The (110) facet of BaPdP (I4<sub>1</sub>md) (film thickness 12.4 Å) was studied in DFT (r2SCAN), where its work function equals 3.0 eV. ordered Ta<sub>0.5</sub>Nb<sub>0.5</sub>W<sub>3</sub> (P4/mmm) was studied in DFT (r2SCAN), where its density of states within about 0.4 eV of the Fermi level equals 0.387 states/eV per atom. Within DFT (r2SCAN), the (001) facet of VTaO<sub>4</sub> (P2<sub>1</sub>/c) (film thickness 5.0 Å) is found to have a largest spin moment on one atom of 1.545 μB. The (010) surface of Au4AgSn (C2/m) (13.2 Å film) was studied in hybrid DFT (HSE06) (remark: doubtful), where its density of states within about 0.2 eV of the Fermi level equals 0.189 states/eV per atom. The neutral Va<sub>Ge</sub> defect (site 2 of 2) in ScGe<sub>2</sub>TaO<sub>8</sub> (I-4) (24 atoms per supercell, pure elements as reference) was studied in r²SCAN+D3(BJ)-ATM, where its defect formation energy equals 11.1 eV. The P<sub>S</sub> defect (site 1 of 7) in ordered InSe<sub>0.125</sub>S<sub>0.875</sub> (Pm) (1 in every 14 substituted) was studied in hybrid DFT (HSE06), where its calculated widest gap near the Fermi level equals 1.481 eV and its calculated gap between filled and empty levels equals 0.000 eV. Within DFT (PBEsol), a neutral S vacancy (next to 3 Cd and 1 Hg) in CdHg2ZnS4 (R3m) (32-atom cell, from the pure elements) is found to have a defect formation energy of 2.0 eV. Within hybrid DFT (HSE06), ordered Ge<sub>0.9</sub>Si<sub>0.1</sub> (Cm) is found to have a calculated widest gap near the Fermi level of 0.864 eV and a calculated gap between filled and empty levels of 0.864 eV. The (11-20) facet of ordered In<sub>0.25</sub>Al<sub>0.75</sub>P<sub>0.25</sub>As<sub>0.75</sub> (R3m) (film thickness 10.1 Å) was studied in hybrid DFT (HSE06), where its electron affinity equals 4.2 eV. The neutral Va<sub>Nb</sub> defect in ZrNbSi<sub>2</sub>As<sub>2</sub> (P4mm) (periodic cell with 24 atoms) was studied in DFT (r2SCAN), where its mean outward shift of the defect site's first shell of neighbours equals -0.007 Å and its largest shift of a host atom equals 0.240 Å. Within DFT (PBEsol), the neutral Va<sub>Rh</sub> defect (site 4 of 4) in Rh<sub>7</sub>In<sub>3</sub> (P-1) (in the indium-rich limit, using a cell of 30 atoms) is found to have a defect formation energy of 1.1 eV. The neutral Va<sub>S</sub> defect in BaS (R-3m) (biaxially strained by +0.8% in the (111) plane, cell of 32 atoms) was studied in DFT-LDA (remark: doubtful: a missing or small moment may come from starting with too little spin, or none), where its net spin moment of the cell equals 0.000 μB and its largest spin moment on one atom equals 0.000 μB. NbPtPd<sub>4</sub> (Cmmm) was studied in rev-vdW-DF2, where its density of states within about 0.2 eV of the Fermi level equals 0.725 states/eV per atom. Within DFT (r2SCAN), the B<sub>N</sub> defect in Ba<sub>3</sub>FeN<sub>3</sub> (P6<sub>3</sub>/m) (1 in every 12 substituted) is found to have a density of states within about 0.4 eV of the Fermi level of 0.239 states/eV per atom, a spin polarisation near the Fermi level of -24.24 %, a net spin moment of the cell of 1.895 μB and a largest spin moment on one atom of 1.677 μB. Within PET-OMat-S (machine-learned potential), Co<sub>4</sub>Pt<sub>4</sub>Ni (I4/mmm) is found to have an elastic constant C44 of 115.5 GPa, a Poisson's ratio (Hill average) of 0.291, a longitudinal speed of sound in a polycrystal of 4.395 km/s, a transverse speed of sound in a polycrystal of 2.386 km/s and an elastic Debye temperature of 335.6 K. SrAsH (P2<sub>1</sub>/m) was studied in DFT (PBEsol), where its mean electron mass equals 0.38 m_e.